DFT results

| formula | space group | system | lab value | functional | remark | result |
|---|---|---|---|---|---|---|
| orthorhombic AuSnSb$_2$ | Cmmm | (100) slab, slab thickness = 5.9 Å | - | r2SCAN | - | work function Φ 3.61 eV |
| FrK2Ag2AuBi2 | C2/m | - | - | TPSS | doubtful: it includes the strain energy of another functional's geometry | excess enthalpy over a mechanical mixture of R-3m FrK$_2$Au$_3$Bi$_2$ and R-3m FrK$_2$Ag$_3$Bi$_2$ -5.822 meV per atom |
| LaAuZn2 | Cmcm | (001) surface, 13.5 Å film | - | r2SCAN | - | work function Φ 3.93 eV |
| Ta3Mo2Rh | - | (010) film, about 13 Å thick ({110} on the underlying cubic axes), with Cr for the outermost Mo | - | HSE06 | doubtful: the result may owe much to the strain of another method's geometry | work function Φ 4.35 eV |
| B-V$_2$O$_5$ | C2/c | platinum substituting for vanadium, 1-in-8 replacement | - | AM05 | - | net spin magnetization integrated over the cell 1 μB; highest spin magnetic moment among all atomic sites 0.478 μB |
| 6H-perovskite Ba$_3$CaRu$_2$O$_9$ | - | fluorine substituting for oxygen (next to 1 Ru), 1-in-18 replacement | - | r2SCAN | not the ground state; doubtful: it includes the strain energy of another functional's geometry | substitutional energy -1.44 eV |
| monoclinic In$_3$Ga$_2$As$_4$Sb | Cm | neutral arsenic monovacancy (site 3 of 4), periodic cell with 30 atoms | - | r2SCAN | - | mean outward relaxation of the nearest neighbours around the defect -0.225 Å; largest atomic shift in the host crystal 0.651 Å |
| monoclinic BaScAuTe$_3$ | P2$_1$/m | - | - | PET-MAD-S 1.6 (machine-learned potential) | - | V/N 31.4 Å3/atom |
| high-temperature hexagonal BaAl$_2$O$_4$ | - | arsenic substituting for oxygen (5-fold site), 12.5% As doping | - | LDA | - | net spin magnetization integrated over the cell 1 μB; highest spin magnetic moment among all atomic sites 0.350 μB |
| rhombohedral NaAl$_2$TaO$_6$ | R-3 | - | - | QSGW | - | calculated E$_{gap}$ 8.01 eV |
| Mg2Pb4S5Se | Pmm2 | neutral S vacancy (site 2 of 5), 24-atom cell | - | HLE17 | - | calculated E$_{LUMO}$ − E$_{HOMO}$ 0.511 eV |
| cubic Cr$_4$SnS$_8$ | F-43m | (110) slab, slab thickness = 10.6 Å | - | PET-OMat-S (machine-learned potential) | - | surface energy 0.69 J/m^2 |
| tetragonal Ag$_2$In$_5$ | I4/mmm | cadmium substituting for indium (site 2 of 3), 1-in-25 replacement | - | HSE06 | - | substitutional energy 0.00 eV |
| MoSTe | - | nanosheet | - | PBEsol | - | electron affinity (EA) 3.97 eV |
| monoclinic BaMg$_9$Al$_3$ | C2/m | copper substituting for magnesium (10-fold site), 1-in-36 replacement | - | r2SCAN | - | cell parameter a 5.704 Å; cell parameter along the b axis 14.40 Å; unit-cell edge length c 7.740 Å; avg. dopant–NN distance (10 neighbors) 2.897 Å; ΔV/V (per-atom volumes) -1.694 % |
| tetragonal MnPd$_{14}$Au | P4/mmm | copper substituting for palladium (site 3 of 5), 1-in-28 replacement | - | PBEsol | doubtful | net spin magnetization integrated over the cell 9.817 μB |
| orthorhombic IrIn$_3$ | Cmcm | - | - | optPBE-vdW | - | average DOS within approximately ±0.2 eV of the Fermi level 0.397 states/eV per atom |
| VPt | P4/mmm | (110) surface, 9.4 Å film | - | BEEF-vdW | - | surface energy 2.56 J/m^2 |
| monoclinic Ni$_4$CuSn | C2/m | (110) slab, slab thickness = 13.0 Å | - | r2SCAN | - | average DOS within approximately ±0.2 eV of the Fermi level 1.055 states/eV per atom |
| full-Heusler Co$_2$MnGa | - | - | ordered moment = 3 μB (L21, for Mn) | r2SCAN | - | average DOS within approximately ±0.4 eV of the Fermi level 0.803 states/eV per atom; spin polarization around the Fermi energy 7.49 %; highest spin magnetic moment among all atomic sites 3.041 μB |
| La5Ir2Sb | Fmmm | In substituting for Sb, 1 in 4 | - | rev-vdW-DF2 | - | average DOS within approximately ±0.4 eV of the Fermi level 0.897 states/eV per atom |
| trigonal Hf$_2$Ti$_2$SSe$_7$ | P3m1 | - | - | rMS-RPBEl | doubtful: the average over energy may be far from the value at the Fermi level itself, and can even change the other way | average DOS within approximately ±0.4 eV of the Fermi level 0.198 states/eV per atom |
| Hf3Si2 | - | (101) film, about 8 Å thick | - | vdW-DF3-opt2 | - | calculated E$_{gap}$ 0.00 eV |
| cubic Nb$_6$FeRh | Pm-3 | silver substituting for rhodium, 1-in-4 replacement | - | r2SCAN | - | cell parameter a 5.114 Å; avg. dopant–NN distance (12 neighbors) 2.903 Å; ΔV/V (per-atom volumes) 0.618 % |
| smirnite (Bi$_2$TeO$_5$) | - | vanadium substituting for tellurium, 1-in-4 replacement | - | rVV10 | - | net spin magnetization integrated over the cell 1 μB; highest spin magnetic moment among all atomic sites 0.579 μB |
| tetragonal Cs$_2$IBr$_3$F$_2$ | I4mm | - | - | PBEsol | - | V/N 34.0 Å3/atom |
| tetragonal RuIr$_2$Co | I-4m2 | silver substituting for iridium (site 1 of 2), 1-in-16 replacement | - | BLYP | - | average DOS within approximately ±0.4 eV of the Fermi level 1.274 states/eV per atom; net spin magnetization integrated over the cell 0.028 μB |
| A15 V$_3$Co | - | lithium substituting for cobalt, 1-in-8 replacement | - | r2SCAN | - | average DOS within approximately ±0.4 eV of the Fermi level 0.983 states/eV per atom |
| triclinic Ga$_5$Al$_3$P$_5$As$_3$ | P1 | neutral gallium monovacancy (site 3 of 5), 32-atom host supercell, chemical potentials taken from the elemental phases | - | LDA | doubtful: it includes the strain energy of another functional's geometry | formation enthalpy 2.68 eV |
| monoclinic ZrWMoS$_6$ | Cm | nanosheet, 1L nanosheet | - | r2SCAN+rVV10 | - | E$_{form}$ -1.10 eV per atom |
| Cd4HgZnSe6 | P3m1 | neutral Se interstitial, 48-atom cell, from the pure elements | - | r2SCAN | - | formation enthalpy 1.44 eV |
| tetragonal Mg$_6$LaCu$_2$ | P4/mmm | manganese substituting for copper, 12.5% Mn doping | - | r2SCAN | - | cell parameter a 4.351 Å; unit-cell edge length c 10.46 Å; avg. dopant–NN distance (5 neighbors) 2.773 Å; ΔV/V (per-atom volumes) 0.986 % |